First-principles data

Task: estimate the PET-MAD-S 1.6 (machine-learned potential) result for kappa-Co3AlC [Pm-3m] (+4.5% shear strain between [110] and [001]).
Answer: E_strain 6.473 meV atom⁻¹ and shear stress σ_s 4.687 GPa

Task: estimate the PBE result for Ru4C [Pm-3m].
Answer: volume 12.8 Å^3/atom

Q: What does r2SCAN+D3(BJ) give for hexagonal GaTlSSe [P-6m2, No. 187] (remark: doubtful: it includes the strain energy of another functional's geometry)?
A: The E_f is -0.45 eV atom⁻¹.

Q: What does r2SCAN give for tetragonal Ti2SrBaSe6 [P4/mmm, No. 123]?
A: The calculated E_g is 0.00 eV.

Q: What does r2SCAN give for spinel calcium chromite (FM state)?
A: The total magnetic moment per atom is 0.86 μB per atom.

Q: What does PBE give for orthorhombic Sn4Au [Ccce, No. 68]?
A: The density of states N(E) averaged over approximately E_F ± 0.2 eV is 0.408 states/eV per atom.

Q: What does PET-MAD-S 1.6 (machine-learned potential) give for orthorhombic GaAuIn2P4 [Pmm2, No. 25] (-1.2% equibiaxial strain in (100))?
A: The E_strain is 2.463 meV atom⁻¹ and the mean in-plane stress (negative in compression) is -1.411 GPa.

Q: What does r2SCAN give for Bi2CrNiO6 [C2/c]?
A: The total magnetic moment per atom is 0.40 μB per atom.

Task: estimate the r2SCAN result for orthorhombic Ta2SrBaO6 [Amm2, No. 38] (remark: doubtful: it includes the strain energy of another functional's geometry).
Answer: E_f -2.97 eV atom⁻¹

Q: What does PBEsol give for a sheet of WMoS4 (remark: doubtful)?
A: The electron effective mass m* is 0.42 m_e.

Task: estimate the PBEsol result for C [R-3].
Answer: isotropic shear modulus μ (Hill approximation) 499.0 GPa, isotropic Young's modulus in the Voigt–Reuss–Hill (VRH) scheme 1047 GPa, total energy with respect to the P63/mmc structure 787.6 meV atom⁻¹, ν_H 0.049 and Vickers hardness (empirical model) 75.36 GPa
In experiments on C (diamond, Fd-3m), the shear modulus is 535.7 GPa, the Young's modulus is 1000 GPa (298 K), the Poisson's ratio is 0.07 (indenter) and the Vickers hardness is 7000 kgf/mm².

Task: estimate the PET-MAD-S 1.6 (machine-learned potential) result for Tl2BiSbTe4 [C2/m].
Answer: isotropic shear modulus μ (Hill approximation) 14.28 GPa, isotropic Young's modulus in the Voigt–Reuss–Hill (VRH) scheme 36.59 GPa, ν_H 0.281, polycrystalline longitudinal sound velocity 2.515 km s⁻¹, isotropic aggregate V_S 1.387 km s⁻¹ and Debye characteristic temperature from elastic data 140.8 K

Q: What does PBE give for rock-salt aluminum phosphide [Fm-3m, No. 225]?
A: The E_f is -0.35 eV atom⁻¹.
Experimentally, AlP (F-43m) has a formation enthalpy of -39.3 kcal/mol (298 K).

Task: estimate the PBE result for orthorhombic CdMg2 [Cmcm, No. 63] (+1.6% uniaxial deformation along [010]).
Answer: volume 22.0 Å^3/atom

Q: What does PET-OMat-S (machine-learned potential) give for PdNiGe4 [R-3m]?
A: The wavenumber of the lowest-lying optical phonon at the Brillouin zone centre (negative if imaginary) is 53.10 cm^-1.

Task: estimate the r2SCAN result for TiSi [Cmmm] (at 5 GPa).
Answer: density of states N(E) averaged over approximately E_F ± 0.2 eV 0.490 states/eV per atom

Q: What does PBEsol give for trigonal HgCdTe2 [P3m1, No. 156] (pressurized to 4 GPa) (remark: without LO-TO splitting)?
A: The top zone-centre optical mode is 166 cm^-1.

Task: estimate the GW (G₀W₀@PBE) result for hexagonal lithium niobite [P63/mmc, No. 194] (-0.5% equibiaxial strain in (0001)).
Answer: calculated E_g 2.38 eV

Q: What does PBE+D3(BJ) give for trigonal platinum ditelluride [P-3m1, No. 164] (+1% equibiaxial strain in (10-10)) (remark: without LO-TO splitting)?
A: The top zone-centre optical mode is 169 cm^-1.

Q: What does LDA give for TiTaS3Te [P3m1]?
A: The density of states N(E) averaged over approximately E_F ± 0.2 eV is 0.734 states/eV per atom.

Task: estimate the MACE-MPA-0 (machine-learned potential) result for TiNbSi4 [I4/mmm].
Answer: E_f -0.15 eV atom⁻¹

Task: estimate the r2SCAN result for a sheet of GaAl2In3Se6 (remark: doubtful).
Answer: ionization potential 6.49 eV

Task: estimate the PBE result for orthorhombic Zn5MgSe6 [Pmm2, No. 25] (remark: doubtful: the cell isn't fully relaxed).
Answer: volume 24.4 Å^3/atom

Q: What does vdW-DF give for trigonal Al2NAs [P3m1, No. 156]?
A: The E_f is -0.70 eV atom⁻¹.

Task: estimate the r2SCAN result for trigonal Mo7WN8 [P3m1, No. 156].
Answer: E_f -0.49 eV atom⁻¹

Task: estimate the r2SCAN result for cubic tin ditelluride [Fd-3m, No. 227].
Answer: mass density 6.145 g/cm3, average nearest-neighbor distance 2.966 Å, length of lattice vector a 11.74 Å and mean bond length between the Te site and its 3 nearest neighbours 2.966 Å

Q: What does r2SCAN+D3(BJ) give for monoclinic SnGeS2Te2 [Pm, No. 6] (pressurized to 1.5 GPa)?
A: The density of states N(E) averaged over approximately E_F ± 0.2 eV is 0.395 states/eV per atom.

Q: What does Stillinger-Weber (force field) give for 8H-zinc sulfide (+0.75% uniaxial deformation along [0001])?
A: The E_strain is 0.241 meV atom⁻¹ and the σ_uniaxial (tensile > 0) is 0.534 GPa.

Task: estimate the r2SCAN result for a sheet of CrAsSe4.
Answer: total magnetic moment per atom 0.38 μB per atom

Task: estimate the HSEsol result for a sheet of InGaS2 (on the lattice of InGaSe2) (remark: doubtful).
Answer: electron affinity 4.92 eV

Q: What does HSE06@PBE give for InAl2N3 [Cmc21]?
A: The calculated smallest valence-to-conduction band gap at the same k-point is 3.314 eV.

Task: estimate the rev-vdW-DF2 result for trigonal Sn2S3Se [P3m1, No. 156] (biaxially strained by +1.5% in the (0001) plane, cell otherwise fixed).
Answer: E_strain 4.570 meV atom⁻¹ and mean in-plane stress (negative in compression) 2.041 GPa